First-principles data

At the MACE-MPA-0 (machine-learned potential) level, Zn₂ZrMg (P4/mmm, No. 123) shows a K0 of 66 GPa.

At the DFT-HSE06 level, B substituting for Zn (site 2 of 2) in CdHgZn2Te4 (R3m) (1 in 8) shows a theoretical largest gap near EF of 0.482 eV and a theoretical E_LUMO − E_HOMO of 0.000 eV.

According to DFT-HSE06, a lanthanum substitutional on barium in BaLiP (P-6m2, No. 187) (1 in 8) (remark: doubtful: it includes the strain energy of another functional's geometry) has a substitution energy E_sub of 0.15 eV.

At the DFT (LDA) level, a barium substitutional on potassium in potassium dichloroiodate (P6₃/mmc, No. 194) (1 in 8) (remark: doubtful: it includes the strain energy of another functional's geometry) shows a substitution energy E_sub of -1.44 eV.